First-principles data

| Formula | Symmetry | Case | Theory | Result |
|---|---|---|---|---|
| ordered Si2.75Ge0.25N4 | P1 | - | r²SCAN | cell length a 5.646 angstrom; lattice parameter b 7.780 angstrom; length of lattice vector c 7.783 angstrom; theoretical density 3.394 g/cm3; average nearest-neighbor distance 1.730 angstrom; shortest bond length from N to its first coordination sphere 1.712 angstrom |
| Mo2NbS8W | Imm2 | biaxial ε_∥ = +1%, (010) plane | r²SCAN+D3(BJ) | cell length a 3.244 angstrom; lattice parameter b 24.36 angstrom; length of lattice vector c 5.626 angstrom; theoretical density 5.416 g/cm3; average nearest-neighbor distance 2.416 angstrom; shortest bond length from S to its first coordination sphere 2.404 angstrom |